First-principles data

When a La-on-Ba substitution (La_Ba) in tetragonal Ba4BiSe2 in I4_1/amd, #141 (site fraction 1/16) is calculated with HSE06, the density of states within about 0.4 eV of the Fermi level is 0.575 states/eV per atom.